Computed values

DFT (r2SCAN) gives Pd5AuGa6 (Cmmm, #65) a CIE 1976 lightness of 82, a CIELAB red-green coordinate a* of 0.00, a b* of 7 and a chroma C* of 7. DFT (r2SCAN) predicts that Mg6Ni16As7 (Fm-3m) has a CIE 1976 lightness of 76, a CIELAB red-green coordinate a* of 0.00, a b* of 0.00 and a chroma C* of 0.00. DFT (r2SCAN) gives Ag4SO4 (I-42m, #121) a CIE 1976 lightness of 60, a CIELAB red-green coordinate a* of 20, a b* of 24 and a chroma C* of 31. DFT (r2SCAN) gives HfZrB3 (Cmcm, #63) a CIE 1976 lightness of 74, a CIELAB red-green coordinate a* of 0.00, a b* of -1 and a chroma C* of 1. DFT (r2SCAN) predicts that YSc2AgN (P4/mmm, #123) has a CIE 1976 lightness of 71, a CIELAB red-green coordinate a* of -3, a b* of 1 and a chroma C* of 3. r2SCAN+rVV10 predicts that Sn2Se3 (R-3c, #167) has a CIE 1976 lightness of 69, a CIELAB red-green coordinate a* of -3, a b* of -1 and a chroma C* of 3. DFT (r2SCAN) predicts that Sr2PdAu3As4 (P-4m2, #115) has a CIE 1976 lightness of 68, a CIELAB red-green coordinate a* of 8, a b* of -2 and a chroma C* of 8. DFT (r2SCAN) gives FeRhPdCu (F-43m, #216) a CIE 1976 lightness of 85, a CIELAB red-green coordinate a* of -1, a b* of 2 and a chroma C* of 3. r2SCAN+rVV10 predicts that SnBi3 (Pmmn, #59) has a CIE 1976 lightness of 93, a CIELAB red-green coordinate a* of 0.00, a b* of -1 and a chroma C* of 1. DFT (r2SCAN) predicts that La4Pd12In (Im-3m) has a CIE 1976 lightness of 74, a CIELAB red-green coordinate a* of 1, a b* of -3 and a chroma C* of 3. r2SCAN+rVV10 predicts that AsTe5 (Cmmm) has a CIE 1976 lightness of 93, a CIELAB red-green coordinate a* of 0.00, a b* of 0.00 and a chroma C* of 0.00. DFT (r2SCAN) predicts that Ba4MgAu3 (Pmm2, #25) has a CIE 1976 lightness of 77, a CIELAB red-green coordinate a* of 2, a b* of 14 and a chroma C* of 14.